DFT results

Task: estimate the HSE06@PBE result for the (11-20) surface of wurtzite AlP in P63mc (11.6 Å film).
Answer: theoretical VBM–CBM gap 2.64 eV
In experiments on bulk AlP (zincblende, F-43m), the band gap is 2.42 eV (300 K, indirect).